Calculated properties

CH3C(O)O* + O* -> CH2C(O)O* + OH* on Ru (10-15) / optB88-vdW//rev-vdW-DF2 (remark: not checked against measurements) / reaction energy E_rxn, non-interacting separate adsorbates: 0.62 eV